First-principles data

mBEEF gives tetragonal BeS<sub>2</sub>Zn (P-4m2) (+3% uniaxial strain along [001]) an atomic volume of 17.2 Å3/atom. DFT-PBEsol gives trigonal RaSe<sub>3</sub>Sr<sub>2</sub> (P-3m1) (remark: without LO-TO splitting) a maximum zone-center phonon frequency (no LO-TO splitting) of 176 cm^-1. HSEsol gives HfTiN (Cmmm) an atomic volume of 13.4 Å3/atom. LAK predicts that tetragonal HgMgP<sub>4</sub>Sn<sub>2</sub> (I-4) has a directionally averaged hole effective mass (harmonic mean) of 0.307 mₑ. DFT (LDA) predicts that trigonal S<sub>3</sub>Se<sub>3</sub>Sn<sub>2</sub>Zr (P3m1) (+0.5% biaxial strain in the (0001) plane) has a strain energy of 0.480 meV per atom and a ⟨σ<sub>∥</sub>⟩ (tension positive) of 0.706 GPa. DFT-PBEsol gives monoclinic AlO<sub>4</sub>W (P2<sub>1</sub>/c) a density of states within about 0.4 eV of the Fermi energy of 0.462 states/eV per atom. MS1 gives tetragonal Br<sub>5</sub>K<sub>2</sub>Ni (I4mm) an atomic volume of 33.7 Å3/atom. DFT (LDA) predicts that cubic LaPtSb (F-43m) has a lowest optical phonon frequency at Γ (imaginary shown as negative) of 94.04 cm^-1. DFT-r2SCAN predicts that cubic Li<sub>2</sub>O<sub>4</sub>W (Fd-3m) has a Tr(κ<sub>L</sub>)/3 at 300 K of 1.916 W m⁻¹ K⁻¹ and a directionally averaged lattice thermal conductivity at 300 K without isotope scattering of 1.933 W m⁻¹ K⁻¹. PET-MAD-S 1.6 (machine-learned potential) gives Hf5Pt3 (P-4m2) (+2% uniaxial strain along [001]) an atomic volume of 18.6 Å3/atom. DFT-PBEsol predicts that tetragonal Al<sub>3</sub>CoPt<sub>2</sub> (P4/mmm) (-1.5% uniaxial strain along [110]) has an atomic volume of 13.2 Å3/atom. r²SCAN+rVV10 predicts that rhombohedral Br<sub>6</sub>CaPb<sub>2</sub> (R-3m) (remark: without LO-TO splitting) has a maximum zone-center phonon frequency (no LO-TO splitting) of 225 cm^-1. DFT-PBEsol predicts that monoclinic AsMg<sub>4</sub>Pd<sub>6</sub>Sb (C2/m) has a ΔE<sub>f</sub> of -0.62 eV per atom. DFT-HSE06 gives trigonal C<sub>2</sub>Lu<sub>3</sub> (P-3m1) a bulk modulus B<sub>0</sub> of 62 GPa. DFT-HSE06 gives cubic BiCu<sub>4</sub>Pd (F-43m) (remark: without LO-TO splitting) a maximum zone-center phonon frequency (no LO-TO splitting) of 282 cm^-1. DFT (LDA) gives rhombohedral Bi<sub>2</sub>Pb<sub>3</sub>S<sub>6</sub> (R-3m) a ΔE<sub>f</sub> of -0.55 eV per atom.